formula; space group; system; method; remark; BSE absorption cross-section at the first F K-edge peak [Mb]
SmSF; P4/nmm, no. 129; -; the Bethe-Salpeter equation for an X-ray absorption spectrum (on r²SCAN's bands); -; 1.86
NaZn(SO4)F; C2/c; -; the Bethe-Salpeter equation for an X-ray absorption spectrum (on r²SCAN's bands); -; 1.37
LiTl4F5; P-1, no. 2; element: F; the Bethe-Salpeter equation for an X-ray absorption spectrum (on r²SCAN's bands); at one of F's 5 sites; 1.24